| compound | space group | case | theory | computed band gap [eV] |
|---|---|---|---|---|
| ordered MgTe0.5Se0.5 | #115 | - | HSE06@PBE | 2.70 |
| ordered Ge0.75Si0.25 | #160 | (11-20) face, 10.0 Å film, hydrogen-capped | HSE06@PBE | 1.47 |